Computed values

formula	symmetry	theory	span between the two doping limits [eV]
monoclinic As2Se3	P21/c	derived from HSE06, and from the study of doping limits (r²SCAN+rVV10, against HSE06's band edges)	1.84